{"formula": "SiCl3OC(CH3)(CHC(CH3)(O)) adsorbed on Ru/Si-terminated CsCl-type RuSi(110)", "xc": "r²SCAN+rVV10//rev-vdW-DF2", "remark": "the same calculation in rev-vdW-DF2 missed its lab check on binding energies; a lower, chelated state may have been missed", "harmonic ΔG_ads at 200 °C, 10 Pa [eV]": 0.31, "harmonic ΔG_ads at 300 °C, 10 Pa [eV]": 0.63, "harmonic ΔG_ads at 400 °C, 10 Pa [eV]": 0.95}
{"formula": "Si", "case": "Au in an interstitial position (Au_i), charge +1, no free-carrier scattering, 1e20 defects/cm³", "xc": "HSE06 (partly with r²SCAN force constants) + T-matrix and Boltzmann transport", "remark": "the same calculation in r2SCAN missed its lab check on dopants that give free carriers; from a small supercell, whose images affect the defect strongly; rough, as an atom is too loosely held to be harmonic", "relative decrease in lattice thermal conductivity κL at 300 K [%]": 72, "extra thermal resistivity at T = 300 K [m K/kW]": 15}
{"formula": "Ag2SrSi2", "sg": "#139", "case": "(100) top surface, current along [010], single crystal with fully diffuse surfaces", "xc": "r²SCAN + a Boltzmann size-effect model", "remark": "not checked against measurements; its bulk resistivity comes from a calculation that missed its lab check", "ρ_film (5 nm, 295 K) [μΩ-cm]": 27.5, "ρ_film (10 nm, 295 K) [μΩ-cm]": 19.9, "ρ_film (20 nm, 295 K) [μΩ-cm]": 15.7}
{"formula": "InGaZnO4 quenched into the amorphous state at 270 K ps⁻¹", "case": "O atom (bonded to 3 In; 3.74 Å from the defect) at an O vacancy holding one H (charge -1; as H on metal; the missing O was bonded to 2 In and 1 Ga; nearest metals Zn at 1.5 Å, In at 1.9 Å, Zn at 2.1 Å, Zn at 2.6 Å and Ga at 3.0 Å)", "xc": "r2SCAN meta-GGA", "remark": "not checked against measurements; a learned potential made the glass; metals trap two of the electrons, and in HSE06 such forms are almost never as stable as charge +1; includes a lasting rearrangement of the glass; without the cell's charged background, about 0.2 eV higher per unit of positive charge; with the core hole its sign may differ", "initial-state O 1s core-level binding energy shift relative to the O average in the defect-free film [eV]": -0.41, "initial-state O 1s core-level binding energy shift relative to the same atom in the defect-free structure [eV]": 0.06}